We ran r2SCAN on an O atom (bonded to 4 In; to 4 In and 1 Ga without the defect; 2.57 Å from the defect) at an O vacancy holding two H (charge 0; as two H on metals; the missing O was bonded to 1 In and 2 Ga; nearest metals Ga at 2.0 Å, Ga at 2.1 Å, In at 2.4 Å, In at 2.9 Å and Ga at 3.6 Å) in amorphous indium gallium oxide with an atomic In:Ga ratio of 2:1 (remark: not checked against measurements; a learned potential made the glass; with the core hole its sign may differ) and found that its initial-state O 1s core-level shift (CLS) from the mean O binding energy in the defect-free film is -0.55 eV and its initial-state O 1s core-level binding energy shift relative to the same atom in the defect-free structure is -0.12 eV.

When a single Hf adatom on Cu(111) is calculated with transition-state theory on PBEsol (remark: the same calculation in r2SCAN+rVV10 missed its lab check on barriers; the prefactor is assumed, and may be tenfold off; only a scale, as the barrier is under 3 kT), the hopping rate per path in the easiest direction at 25 °C is 8.9e+11 s⁻¹, the hopping rate per path in the easiest direction at 100 °C is 1.6e+12 s⁻¹, the hopping rate per path in the easiest direction at 250 °C is 3.6e+12 s⁻¹ and the hopping rate per path in the easiest direction at 400 °C is 5.9e+12 s⁻¹.

We ran HSE06 ΔSCF on r2SCAN geometries on a Ga atom (neighbours O at 1.85, 1.85, 2.03 and 2.12 Å; H at 1.66 Å; nearest metal In at 3.04 Å; 1.66 Å from the defect) at an O vacancy holding two H (charge +2; as one H on metal and a hydroxyl; the missing O was bonded to 3 In and 1 Ga; nearest metals Ga at 1.8 Å, In at 2.2 Å, In at 2.5 Å, In at 2.8 Å and In at 3.6 Å) in amorphous In-Ga-Zn-O (In:Ga:Zn = 10:1:1) (remark: not checked against measurements; a learned potential made the glass; includes a lasting rearrangement of the glass; without the cell's charged background, about 0.2 eV higher per unit of positive charge) and found that its Ga 2p binding energy relative to the average for gallium in the defect-free film is 0.09 eV.

We ran harmonic transition-state theory on rev-vdW-DF2 on H transfer from adsorbed N₂H₄ to the surface, leaving adsorbed NH₂NH, on Ru(0001) already bearing 1.9 MeCp ligands per square nanometer (1.59 nm² surface supercell) (remark: this method missed its lab check on clean surfaces' barriers) and found that its log10 of the rate constant of the forward reaction in s⁻¹ at 200 °C is 8.0, its log10 of the rate constant of the forward reaction in s⁻¹ at 300 °C is 8.8, its log10 of the rate constant of the forward reaction in s⁻¹ at 400 °C is 9.4 and its 300 °C reverse rate constant per site at unit coverages, log10(k/s⁻¹) is 0.3.

We ran r2SCAN+rVV10 on rev-vdW-DF2 geometries on an ordered monolayer of the sulfonic acid C6H6O3S (R-SO3H → RSO3* + H*, R = phenyl, H* on a surface anion) on bare m-HfO₂(001) surface (molecules packed at 2.53 per nm², 2 to a cell) (remark: not checked against measurements; the surface may rebuild to a lower form; includes a rearrangement of the surface) and found that its per-molecule reaction energy ΔE_r (from the uncoated surface and gaseous reactant, ΔE_r < 0 favorable) is -3.45 eV.

We ran LAK on r2SCAN+rVV10 geometries on Br-doped 2H-WSe₂ (P63/mmc) with 1% of Se sites substituted (3.2×10²⁰ cm⁻³) (bulk layered host at its undoped r2SCAN+rVV10 lattice constants, regularly spaced neutral dopants, without spin-orbit effects) (remark: the same calculation in HSE06 missed its lab check) and found that its calculated electron-induced band gap change in the pristine host (jellium model, equal carrier density) is 0.000 eV, its optical effective mass m*_opt of the dopant-free host with as many extra electrons and a uniform neutralizing background is 0.543 m0 and its bare plasma energy of the jellium-doped host at the same electron density is 0.905 eV.

We ran r2SCAN with a full core hole on an O atom (neighbours Ga at 1.82 Å (which has 4 O), Ga at 1.84 Å (4 O), Ga at 1.98 Å (5 O)) in amorphous gallium zinc oxide with an atomic Ga:Zn ratio of 5:1 (defect-free, melt-quenched sample 1, broadened by 1 eV, energy scale aligned to the experimental peak of ZnO) (remark: such values missed their lab check; a learned potential made the glass) and found that its E_onset (O K-edge, σ = 0.25 Mb) is 532.92 eV, its normalized first moment of the O K-edge XAS spectrum over 528–548 eV is 539.06 eV, its X-ray absorption peak energy E_p (O K edge, 1st of 4 peaks) is 534.4 eV, its absorption peak position E_peak at the O K edge (peak 2 of 4) is 536.3 eV, its O K-edge XAS peak energy E_peak (3rd of 4) is 537.6 eV and its O K-edge XAS peak position (4th of 4 peaks) is 541.2 eV.

We ran PBEsol on the band of the Si-O stretch of OH bonded to Si (mixed with the Si-O stretch of O bonded to Ga and Si; one mode per cell) at the reacting site after the step O-Si(SiCl3)Cl2* + H2O → O-Si(SiCl3)Cl(OH)* + HCl (earlier: Si2Cl6 binds at O-H and loses Cl as HCl; SiCl3 = trichlorosilyl) on amorphous InGaZnO₄ surface model (OH coverage = 6.9 nm⁻²) (1.2 nm² supercell) (remark: not checked against measurements; one small patch, and a learned potential made the glass; another conformer than in r2SCAN+rVV10; the product may have lower forms) and found that its infrared intensity I_⊥ (per cell, field perpendicular to the surface plane) is 12 km/mol.